DFT results

| formula | space group | system | method | magnetic moment [μ_B/atom] |
|---|---|---|---|---|
| CrPbO4 | #65 | - | GGA-PBE | 0.33 |
| KBaFe4As4 | #12 | - | RPBE | 0.17 |
| Bi2Mn4O11 | #12 | - | PBE+U | 0.00 |
| Zr2NiAs2 | P63/mmc | - | GGA-PBE | 0.00 |
| MoVS2Se2 | #156 | - | r2SCAN+rVV10 | 0.16 |
| manganese orthotellurate (Mn3TeO6) | #148 | -1% uniaxial strain along [11-20] | GGA-PBEsol | 1.50 |
| AgInCr4Se8 | F-43m | -2.25% biaxial strain in the (111) plane | r²SCAN | 0.86 |
| Bi2AlFeO6 | #8 | on the lattice of Bi2RuFeO6 | GGA-PBE | 0.48 |